{"compound": "a shorted capacitor of polar (Pca21) ZrO2 (001) between Mo(110) electrodes", "system": "8 cation planes thick, bcc Mo strained to fit the film, abrupt single-domain model, polarization counted from cubic fluorite, with 1/2 H added for each outermost cation at its top interface, polarized away from the top interface", "method": "PBEsol on r2SCAN+rVV10 geometries", "remark": "not checked against measurements", "change in electron barrier height at the top interface relative to the stoichiometric interface [eV]": 0.13}
{"compound": "W/o-HfO2/W stack in short circuit ((001)-oriented Pca2_1 film, (110)-oriented metal)", "system": "8 cation planes thick, bcc W strained to fit the film, abrupt single-domain model, polarization counted from cubic fluorite, with 1/2 O added and 1/2 H added for each outermost cation at its top interface, polarized away from the top interface", "method": "r2SCAN+rVV10", "remark": "not checked against measurements", "change in electron barrier height at the top interface relative to the stoichiometric interface [eV]": 0.18}
{"compound": "TiN/o-ZrO2/TiN stack in short circuit ((001)-oriented Pca2_1 film, Ti-terminated (111) electrodes)", "system": "8 cation planes thick, rock-salt TiN strained to fit the film, abrupt single-domain model, polarization counted from cubic fluorite, with 1 O removed for each outermost cation at its top interface, polarized away from the top interface", "method": "RPBE on r2SCAN+rVV10 geometries", "remark": "not checked against measurements; a band edge is near the Fermi level in r2SCAN+rVV10, so carriers may spill into the film; electrons in the film probably pin an interface's barrier; a band edge is near the Fermi level in r2SCAN+rVV10, so carriers may spill into the film in the reference capacitor; electrons in the film probably pin an interface's barrier in the reference capacitor", "change in electron barrier height at the top interface relative to the stoichiometric interface [eV]": 0.25}
{"compound": "wurtzite-phase Al0.67Sc0.33N(0001) layer between two molybdenum (110) contacts held at the same potential", "system": "8 cation planes thick, ordered alloy with zigzag chains of the rarer cation, bcc Mo strained to fit the film, abrupt single-domain model, with 1/3 N removed and 1/3 O added for each outermost cation at its top interface, polarized toward the top interface", "method": "LDA on r2SCAN+rVV10 geometries", "remark": "not checked against measurements", "change in electron barrier height at the top interface relative to the stoichiometric interface [eV]": -0.52}
{"compound": "W/o-ZrO2/W stack in short circuit ((001)-oriented Pca2_1 film, (110)-oriented metal)", "system": "8 cation planes thick, bcc W strained to fit the film, abrupt single-domain model, polarization counted from cubic fluorite, with 1/2 O removed and 1/2 N added for each outermost cation at its top interface, polarized away from the top interface", "method": "PBEsol on r2SCAN+rVV10 geometries", "remark": "not checked against measurements", "change in electron barrier height at the top interface relative to the stoichiometric interface [eV]": -0.10}
{"compound": "TiN/o-HfO2/TiN stack in short circuit ((001)-oriented Pca2_1 film, Ti-terminated (111) electrodes)", "system": "8 cation planes thick, rock-salt TiN strained to fit the film, abrupt single-domain model, polarization counted from cubic fluorite, with 1/2 O removed for each outermost cation at its top interface, polarized toward the top interface", "method": "RPBE on r2SCAN+rVV10 geometries", "remark": "not checked against measurements; electrons in the film probably pin an interface's barrier", "change in electron barrier height at the top interface relative to the stoichiometric interface [eV]": -0.85}
{"compound": "TiN/o-Hf0.5Zr0.5O2/TiN stack in short circuit ((001)-oriented Pca2_1 film, N-terminated (111) electrodes)", "system": "8 cation planes thick, ordered alloy, rock-salt TiN strained to fit the film, abrupt single-domain model, polarization counted from cubic fluorite, with 1 O added for each outermost cation at its top interface, polarized away from the top interface", "method": "RPBE on r2SCAN+rVV10 geometries", "remark": "not checked against measurements; an electrode reconstructed; sensitive to spin; an electrode reconstructed in the reference capacitor", "change in electron barrier height at the top interface relative to the stoichiometric interface [eV]": 0.99}
{"compound": "TaN/o-Hf0.5Zr0.5O2/TaN stack in short circuit ((001)-oriented Pca2_1 film, Ta-terminated (111) electrodes)", "system": "ordered-alloy film of 8 cation layers, rocksalt TaN strained to the film lattice, monodomain with sharp interfaces, P relative to cubic fluorite, 1/2 N added per outermost cation at the top interface, P directed away from the top electrode", "method": "RPBE on r2SCAN+rVV10 geometries", "remark": "not checked against measurements; an electrode reconstructed; an electrode reconstructed in the reference capacitor", "change in electron barrier height at the top interface relative to the stoichiometric interface [eV]": 0.03}